CH₃OH* dissociation to CH₃O* and H* on the Ir(111) surface with 1.9 preadsorbed EtCp ligands per nm², lateral cell area: 1.61 nm²; rev-vdW-DF2 (remark: not checked against measurements); surface reaction energy ΔE, each adsorbate in its own cell: 0.17 eV
Ge(001)-2×1, otherwise covered with H, at −1.5% in-plane strain, reaction Cl* + H* → HCl(g) (recombinative desorption) at neighbouring atoms of two dimers in one row (Ge-Cl and Ge-H), lateral cell area of 2.48 nm²; HSE06-D3(BJ)//r2SCAN+rVV10 (remark: not checked against measurements); reaction energy with products at infinite separation: 2.36 eV; ΔE_r to the adsorbed product state, prior to desorption: 2.12 eV; E_des of the gaseous product: 0.23 eV
reaction SiH3CH3* → CH3* + SiH3* on Si-terminated Mo3Si(110) precovered with 7.4 CH3 per nm², lateral cell area: 1.35 nm²; RPBE//rev-vdW-DF2 (remark: not checked against measurements; the layer rearranges into a higher form than its reference, and a lower one may exist; the layer rearranges into a lower form than its reference; the layer has a lower arrangement that the search missed); surface reaction energy ΔE, each adsorbate in its own cell: 0.72 eV
reaction CuH* → Cu* + H* on Al/Cu-terminated η2-CuAl(001) (axes b < c < a); RPBE//rev-vdW-DF2 (remark: this method puts whole depositions too far uphill); surface reaction energy ΔE, each adsorbate in its own cell: 0.53 eV
reaction Hf(HN(CH3)2)(NH2)(Cp)* → Hf(NH2)(Cp)* + HN(CH3)2* on Hf/N-terminated HfN(100); rev-vdW-DF2 (remark: this method puts whole depositions too far uphill); surface reaction energy ΔE, each adsorbate in its own cell: -0.76 eV
the reaction H2* → 2 H* on Mo(110) precovered with 12.5 CO per nm², 1.12 nm² cell; RPBE//rev-vdW-DF2 (remark: not checked against measurements); surface reaction energy ΔE, each adsorbate in its own cell: -0.25 eV
the reaction Si3H8* + Cl* → SiH3SiH2SiH2* + HCl* on Si-terminated NiSi2(111) precovered with 8.7 Cl per nm², 1.15 nm² cell; optB88-vdW//rev-vdW-DF2 (remark: not checked against measurements; the surface itself rearranges; the layer rearranges into a higher form than its reference, and a lower one may exist); surface reaction energy ΔE, each adsorbate in its own cell: 0.73 eV
reaction Rh(acac)(cod)* + O* → Rh(cyclo[CH2CH2CHCHCH2CHCHCH])(acac)* + OH* on Rh(211), acac: acetylacetonate, cod: 1,5-cyclooctadiene; optB88-vdW//rev-vdW-DF2 (remark: this method puts whole depositions too far uphill; an adsorbate's ring lies on the surface, and has nearly left its metal); surface reaction energy ΔE, each adsorbate in its own cell: -0.93 eV
clean (0001) face of hexagonal-phase La₂O₃, ligand transfer O* + SOCl2 → O-SOCl* + Cl*, which hands Cl to a top La atom (originally bonded to 6 O), A = 1.20 nm² per surface cell; rev-vdW-DF2//r2SCAN+rVV10 (remark: not checked against measurements; the ligand ends on another atom); reaction energy relative to the separated reactants, at the most favorable site found: -2.56 eV
reaction HCOOH* → COOH* + H* on Ru(0001) precovered with 0.6 p-cymene per nm², 1.59 nm² cell, cymene: p-cymene; r2SCAN+rVV10//rev-vdW-DF2 (remark: not checked against measurements); surface reaction energy ΔE, each adsorbate in its own cell: -0.97 eV
CH₃CH(CH₃)NH* → CH₃CH(CH₃)N* + H* on the Ni/Si-terminated NiSi(010) surface (lattice parameters b < a < c); rev-vdW-DF2 (remark: not checked against measurements); surface reaction energy ΔE, each adsorbate in its own cell: -0.22 eV
surface dissociation step CH₂OH* + * → HCHO* + H* on Al/Ru-terminated RuAl(110); r2SCAN+rVV10//rev-vdW-DF2 (remark: not checked against measurements; the slab's lower magnetic state isn't used); surface reaction energy ΔE, each adsorbate in its own cell: -1.06 eV
reaction tmeda* → CH3N(CH3)CH2CHN(CH3)CH3* + H* on Al-terminated NiAl(100), tmeda: tetramethylethylenediamine; rev-vdW-DF2 (remark: not checked against measurements); surface reaction energy ΔE, each adsorbate in its own cell: -0.69 eV
(101)-oriented alpha-cristobalite SiO₂ with a silanol number of 4.9 OH/nm2 (all single silanols), reaction O-Zr(NEtMe)3* + NH2 → O-Zr(NEtMe)2(NMeCHMe)* + NH3 (hydrogen abstraction by a radical; following O-H* + Zr(NEtMe)4 → O-Zr(NEtMe)3* + HNEtMe; the grafted Zr is bonded to one O and one OH of the surface), lateral cell size 1.63 nm²; RPBE//r2SCAN+rVV10 (remark: not checked against measurements); reaction energy with reactants and products at infinite separation: -0.98 eV; final-state energy with the by-product desorbed, referenced to the isolated reactants (best site found): -1.14 eV; E(adsorbed products before desorption) − E(separated reactants): -0.94 eV; desorption energy E_des of the gaseous product: -0.04 eV
elementary step *SiH₂I₂ → *SiHI₂ + *H on Si-terminated C54-TiSi₂(111) in the presence of 3.7 preadsorbed N(CH₃)₂ per nm², lateral cell area: 1.36 nm²; r2SCAN+rVV10//rev-vdW-DF2 (remark: not checked against measurements; it may split as it lands; the layer rearranges into a higher form than its reference, and a lower one may exist); surface reaction energy ΔE, each adsorbate in its own cell: -0.46 eV
the reaction SiHF3* → SiHF2* + F* on Si-terminated ZrSi2(021) (axes c < a < b); optB88-vdW//rev-vdW-DF2 (remark: not checked against measurements); surface reaction energy ΔE, each adsorbate in its own cell: -0.66 eV
the reaction HfCp2Cl* → HfCp2* + Cl* on Si-terminated HfSi(210) (axes b < c < a); rev-vdW-DF2 (remark: this method puts whole depositions too far uphill); surface reaction energy ΔE, each adsorbate in its own cell: 0.74 eV
MoI₄* + SiCl₃* → MoI₃* + SiCl₃I* on Mo/Si-terminated t-MoSi₂(110); optB88-vdW//rev-vdW-DF2 (remark: this method puts whole depositions too far uphill); surface reaction energy ΔE, each adsorbate in its own cell: 0.70 eV
the reaction NiCp(NO)* → Ni(NO)* + (Cp)* on Al-terminated Ni2Al3(10-11); optB88-vdW//rev-vdW-DF2 (remark: this method puts whole depositions too far uphill; a ligand is bound by another atom than usual); surface reaction energy ΔE, each adsorbate in its own cell: -0.65 eV
hydrogen-passivated Si(100)-2×1 surface with one hydrogen atom on each dimer atom, etch step (*Si)2(*SiH)SiF + HF(g) + H2O(g) → (*Si)(*SiH)SiF2 + *SiH + H2O(g) (HF breaking the Si-Si back bond, with H2O as the proton's relay; doped with P; P in place of a subsurface Si, two bonds from the site), 1.18 nm² slab model; RPBE//r2SCAN+rVV10 (remark: not checked against measurements; a state is metallic, and so sensitive to the k-mesh; for very heavy doping, and the dopant's effect is uncertain by about 0.1 eV); ΔE_rxn with reactants and products at infinite separation: 0.14 eV; ΔE_rxn from isolated reactants to adsorbed products (before desorption): 0.14 eV
reaction Zr(CH3NCH2)* → Zr* + CH3NCH2* on Al-terminated D023-ZrAl3(110); r2SCAN+rVV10//rev-vdW-DF2 (remark: this method puts whole depositions too far uphill); surface reaction energy ΔE, each adsorbate in its own cell: 0.77 eV
borophosphosilicate glass with a 3:2:14 molar ratio of boron to phosphorus to silicon (model composition Si₂₈B₆P₄O₇₅), reaction Si-O + CH3OH → Si-OCH3 + H-O of one molecule with one Si-O bond, site-averaged over 3 representative bonds; rev-vdW-DF2 on r2SCAN+rVV10 geometries (remark: the same calculation in r2SCAN+rVV10 missed its lab check on reaction energies; the glass is a bond-switching model); Δ_rE relative to the infinitely separated molecule and glass, negative if exoergic: 0.50 eV
amorphous Si₃N₄ substrate covered with NH₂ at 4.3 per nm² and NH at 4.3 per nm², etch step (*N)3SiF + HCl(g) → (*N)2SiClF + *NH (HCl breaking the Si-N back bond), Si site with initial bond lengths Si-F 1.61 Å and Si-N 1.74, 1.74, 1.75 Å, breaking the 1.74 Å bond, 1.16 nm² cell; rev-vdW-DF2//r2SCAN+rVV10 (remark: not checked against measurements; its edge-sharing tetrahedra may be unusually reactive; one patch of a glass that a learned potential made; one site of one small amorphous model; the surface is metastable, as it has a lower form); energy of the product state with respect to the non-interacting reactants: -0.42 eV
phosphosilicate glass (PSG) with P:Si = 1:8 (Si₃₂P₄O₇₄ model), reaction P-O + HBr → P-Br + H-O of one molecule with one P-O bond, lowest identified by screening such bonds; PBE0-D3(BJ) on r2SCAN+rVV10 geometries (remark: the same calculation in r2SCAN+rVV10 missed its lab check on reaction energies; the glass is a bond-switching model); Δ_rE relative to the infinitely separated molecule and glass, negative if exoergic: -0.15 eV
surface dissociation step SiCl₂CH₂CHCH₂* + * → SiClCH₂CHCH₂* + Cl* on Co/Si-terminated CoSi₂(110); r2SCAN+rVV10//rev-vdW-DF2 (remark: not checked against measurements; the surface itself rearranges); surface reaction energy ΔE, each adsorbate in its own cell: 0.03 eV
amorphous MgSiO3, reaction Mg-O + NH3 → Mg-NH2 + H-O of one molecule with one Mg-O bond, mean over 3 typical bonds; r2SCAN on r2SCAN+rVV10 geometries (remark: the same calculation in r2SCAN+rVV10 missed its lab check on reaction energies; a learned potential made the glass; the search is unsure in glasses with a metal; at some sites the attacked bond doesn't fully break); Δ_rE relative to the infinitely separated molecule and glass, negative if exoergic: 1.87 eV
non-crystalline GeS₂, reaction S-S + HBr → S-Br + H-S of one molecule with one S-S bond, at one 2.06 Å bond picked for a low transition state, with the attacked S bonded to 1 S and 1 Ge, and the leaving S to 2 S at an angle of 107° to the bond; r2SCAN on r2SCAN+rVV10 geometries (remark: the same calculation in r2SCAN+rVV10 missed its lab check on reaction energies; a learned potential made the glass); Δ_rE relative to the infinitely separated molecule and glass, negative if exoergic: 1.03 eV
bare Si0.5Ge0.5(100), with buckled dimers (p(2×2)), etch step (*Ge)2(*SiF)GeF → the surface without it + GeF2(g) (GeF2 leaving, with its neighbour's F; once the site has reacted with 1 F2), 1.22 nm² cell; HSE06-D3(BJ)//r2SCAN+rVV10 (remark: not checked against measurements; for the first to leave a perfect terrace; it's only for a move to another site; one random arrangement of the alloy; other bonds change too); energy change to the adsorbed products prior to desorption: 3.79 eV
CHC(O)O* dissociation into CO₂* and CH* on Pt(111); optB88-vdW//rev-vdW-DF2 (remark: not checked against measurements); surface reaction energy ΔE, each adsorbate in its own cell: -1.09 eV